First-principles data

Q: What does PBEsol+U give for HoB12 in Fm-3m?
A: The net magnetic moment is 0.31 μB/atom.

Q: What does DFT (LDA) give for a neutral N interstitial (N_i) in PdGa5 in I4/mcm (24-atom supercell)?
A: The density of states within about 0.4 eV of the Fermi level is 0.252 states/eV per atom.

Q: What does DFT (r2SCAN) give for a (010) slab of Ti3V2C5 (~8 Å thick, outermost Ti replaced by Cr) (remark: doubtful)?
A: The work function is 4.44 eV.

Task: estimate the SevenNet-l3i5 (machine-learned potential) result for Ti3Fe2Ru4Si3 in Imm2.
Answer: bulk modulus 243 GPa

Q: What does PET-OMat-S (machine-learned potential) give for BaSrUNiO6 in F-43m?
A: The elastic Debye temperature is 367.4 K.

Task: estimate the hybrid DFT (HSE06) result for In3BiTe4 in I4/mmm (remark: doubtful: it includes the strain energy of another functional's geometry).
Answer: formation energy -0.28 eV/atom

Q: What does SevenNet-0 (machine-learned potential) give for MnCo5 in P4/mmm?
A: The shear modulus (Hill average) is 76.42 GPa, the Young's modulus (Hill average) is 191.2 GPa, the elastic constant C11 is 251.5 GPa, the elastic constant C12 is 45.02 GPa, the elastic constant C13 is 94.63 GPa and the elastic constant C33 is 181.3 GPa.

Task: estimate the DFT (PBEsol) result for BaPdBiSb in Cmcm.
Answer: lattice constant a 4.914 Å, lattice constant b 18.88 Å, lattice constant c 4.940 Å, density 8.325 g/cm³, mean distance to the nearest neighbour 2.922 Å and shortest distance between two atoms 2.604 Å

Task: estimate the hybrid DFT (HSE06) result for Se substituting for P (site 1 of 6) in InAlP2 in Cm (1 in 18) (remark: doubtful).
Answer: substitution energy 0.73 eV

Task: estimate the hybrid DFT (HSE06) result for the (010) surface of Hf2NiGe2 in C2/m (7.8 Å film).
Answer: work function 4.35 eV

Q: What does PBEsol+D3(BJ) give for a (010)-oriented SrBiO2Br surface in P21/m (8.5 Å thick film) (remark: doubtful: it includes the strain energy of another functional's geometry)?
A: The surface energy is 0.78 J/m2.

Task: estimate the DFT (LDA) result for Cd3ZnS3Te in Pm.
Answer: bulk modulus 71 GPa

Q: What does DFT (PBEsol) give for VMo2 in P21/m?
A: The volume is 14.5 Å³/atom.

Q: What does DFT (r2SCAN) give for a neutral Ta vacancy defect (VTa) in TaIr5 in Cmmm (36-atom supercell, Ta-rich conditions)?
A: The formation energy is 4.92 eV.

Q: What does hybrid DFT (HSE06) give for a neutral Co vacancy defect (VCo) (next to 4 Al and 4 Hf) in HfCo3Al2 in P-3m1 (36-atom supercell)?
A: The density of states within about 0.4 eV of the Fermi level is 0.415 states/eV per atom, the spin polarisation near the Fermi level is -15.28 %, the net spin moment of the cell is 12.38 μB and the largest spin moment on one atom is 1.335 μB.

Q: What does rev-vdW-DF2 give for a (100)-oriented Sr2PbGe2 surface in Cmmm (8.1 Å thick film)?
A: The work function is 3.27 eV.